According to DFT-PBEsol, Fe₆Ga₂B [P-62m] has a length of lattice vector a of 6.341 Å, a lattice constant c of 2.844 Å, a volumetric mass density of 8.138 g/cm^3, a mean nearest-neighbour distance of 2.246 Å and an average distance from Ga to its 9 nearest neighbors of 2.468 Å. At the DFT-HSE06 level, SrTaNiAs₂ [F222] shows an atomic volume of 20.7 Å³/atom. At the DFT-PBEsol level, V₆AlGe [Pm-3] shows a density of states N(E) averaged over approximately E_F ± 0.4 eV of 1.372 states/eV per atom, a spin polarization near the Fermi level of -3.83 % and a largest on-site spin moment of 0.100 μB. At the DFT-r2SCAN level, neutral palladium on the silicon site (PdSi) in PtPdSi [P4/nmm] (24-atom supercell) shows a density of states N(E) averaged over approximately E_F ± 0.4 eV of 0.344 states/eV per atom. According to PBEsol+D3(BJ)-ATM, nitrogen-site carbon (CN) in NbO-type molybdenum mononitride (1 out of 12) has a density of states N(E) averaged over approximately E_F ± 0.4 eV of 0.371 states/eV per atom. According to DFT-PBEsol, neutral magnesium on the gallium site (MgGa) (5-fold site) in Sr₂Mg₄InGa₃ [P-4m2] (30-atom host supercell, chemical potentials taken from the elemental phases) has a formation energy E_f of 1.10 eV. According to PET-OMat-S (machine-learned potential), BaAu₂GaGe [P4/nmm] (remark: without LO-TO splitting) has a highest optical phonon frequency at Γ of 152 cm-1. At the TM level, neutral niobium on the chromium site (NbCr) in Nb₃Cr [Fm-3m] (32-atom simulation cell, Nb-rich chemical potentials) shows a formation energy E_f of 0.20 eV.